Calculated properties

ZrO2 (polar orthorhombic, No. 29) doped with In and Ta on 12.5% and 12.5% of the cation sites respectively (zero stress, one Zr24In4Ta4O64 special quasirandom structure (SQS)) was studied in r2SCAN+rVV10, where its effective coordination number of O equals 3.3 and its mean bond length of O equals 2.130 Å.